{"compound": "intermetallic Cu3Ga", "space_group": "I4/mmm", "method": "r2SCAN", "electronic DOS at the Fermi energy [per eV per atom]": 0.28}